First-principles data

crystal & system & method & remark & initial-state part of the Se 3d shift (relative to Se on Si's site at charge 0) [eV] \\
\hline
elemental silicon (Si) & defect pair of a substitutional selenium dopant and a substitutional nitrogen dopant, charge +1, atom: Se with 3 Si at 2.42 Å, part of the defect & r2SCAN ΔSCF & such values missed their lab check, which had only other elements; one k-point can split like atoms by about 0.3 eV & 0.09 \\